First-principles data

| Formula | Symmetry | System | Theory | Computed band gap [eV] |
|---|---|---|---|---|
| HRhS2 | Pmn2_1 | +2% biaxial strain in the (010) plane | vdW-DF-cx | 0.34 |